First-principles data

Task: estimate the PBEsol on HSE06 geometries result for a defect pair of a N dopant on an O site and a N dopant on an O site (NO–NO) in rutile GeO2 (charge 0, spin 1, about C2h symmetry, nucleus: O with 3 Ge at 1.88 to 1.90 Å, 2.47 Å from the atom with the most spin, mean of 2 alike).
Answer: ¹⁷O A_iso 2.40 MHz, anisotropic ¹⁷O hyperfine coupling constant b (A∥ = a + 2b) -1.21 MHz, electric quadrupole interaction constant eQV_zz/h of O-17 7.21 MHz and integrated spin magnetization in the atom's Voronoi volume 0.009 electrons

Q: What does r2SCAN+rVV10 give for the reaction Sr-O + H2 → Sr-H + H-O of one molecule with one Sr-O bond in non-crystalline SrTiO3 (at one 2.54 Å bond picked for a low transition state, with the attacked Sr bonded to 7 O, and the leaving O to 1 Ti and 3 Sr at angles of 100°, 104° and 146° to the bond, before the molecule comes) (remark: a learned potential made the glass)?
A: The net atomic charge on the attacked Sr (Bader) is 1.62 e and the QTAIM charge of the leaving O atom is -1.28 e.

Task: estimate the r²SCAN result for Ti at the Σ3 (112) symmetric tilt boundary with a [1-10] tilt axis in fcc rhodium (substituting for Rh, 1.41 solute atoms per nm²).
Answer: nearest-neighbor Ti-Rh distance (shortest) 2.63 angstrom, Ti solute Bader net charge 1.56 e and change in grain boundary normal expansion with respect to the clean boundary 0.01 angstrom

Task: estimate the optB86b-vdW on r2SCAN geometries result for Mg diffusion via vacancies in MoSi2 (I4/mmm, #139) (on Si's site, paired with a vacancy of Si) (remark: not checked against measurements; activation energies built on it missed their lab check).
Answer: migration barrier within the (001) plane 0.67 eV, upper-bound activation energy for migration in three dimensions 1.89 eV and peak energy of the highest impurity–vacancy exchange step, measured from the most strongly bound impurity–vacancy pair 0.33 eV

Task: estimate the LAK on r2SCAN geometries result for an O atom (bonded to 1 Ga and 3 Zn at 1.87 to 2.06 Å) in amorphous 1:1:2 indium-gallium-zinc oxide (defect-free, quenched sample 7) (remark: such values missed their lab check; a learned potential made the glass).
Answer: ¹⁷O QCC (C_Q) -2.82 MHz

Task: estimate the r²SCAN result for a defect pair of a Ba dopant on a Hf site and an O vacancy defect (BaHf–VO) in monoclinic HfO2 (on the O site with 3 Hf neighbours at a mean 2.08 Å, net spin 0 μB at charge 0 and 1 μB at charge -1) (remark: such energies were too low in their lab check).
Answer: vertical photoionization energy for electron emission from charge state -1 1.92 eV

Task: estimate the r2SCAN on r2SCAN+rVV10 geometries result for a C atom (bonded to 2 F and C) of intact adsorbed hexafluorobutadiene on bare monoclinic ZrO2(-111) (coverage 0.75 per nm²) (remark: at best metastable, as a reacted form is lower).
Answer: Q_Bader of C (ground state) 1.09 e, Bader charge of C with the core hole (hole charge included) 0.28 e and ΔN_Bader of the adsorbate (core-hole state minus ground state, overestimates charge transfer) 0.23

Task: estimate the ωB97X-D3(BJ) result for gaseous Ir(CH3CH2O)F5.
Answer: μ 5.44 D

Q: What does PBEsol on HSE06 geometries give for a defect pair of a Mg dopant on a Ti site and a N dopant on an O site (MgTi–NO) in anatase (TiO2) (charge 0, spin 1/2, about Cs symmetry, nucleus: O with 3 Ti at 1.91 to 1.99 Å, 2.69 Å from the atom with the most spin, mean of 2 alike)?
A: The ¹⁷O A_iso is -4.22 MHz, the anisotropic ¹⁷O hyperfine coupling constant b (A∥ = a + 2b) is -3.06 MHz, the electric quadrupole interaction constant eQV_zz/h of O-17 is -0.68 MHz and the integrated spin magnetization in the atom's Voronoi volume is 0.019 electrons.

Q: What does r²SCAN give for polar o-HfO2 co-doped on the cation sublattice with Y (6.25%) and Nb (6.25%) (clamped to the polar phase's (001) plane at 0% biaxial strain, in its own lowest orientation, one quasi-random Hf28Y2Nb2O64 cell) (remark: not checked against measurements)?
A: The relative energy with respect to the ferroelectric Pca2_1 film is 0.0 meV per formula unit.

Task: estimate the LAK on r2SCAN geometries result for an O atom (bonded to 1 In and 3 Zn at 1.85 to 2.13 Å) in amorphous InGaZnO4 (cooled at 3 K/ps) (defect-free, quenched sample 6) (remark: such values missed their lab check; a learned potential made the glass; the sign means little, as η is near 1).
Answer: ¹⁷O QCC (C_Q) 2.60 MHz

Task: estimate the rev-vdW-DF2 with HSE06 band edges result for an O interstitial (O_i) in ordered Mg0.75Cd0.25Te (P-43m, #215) (an ordered alloy, with the pure elements as reservoirs) (remark: a lower state may be missing; not checked against measurements).
Answer: ΔH_f (E_F = E_VBM + E_g/2) -1.36 eV and stable charge state q at midgap E_F -2 e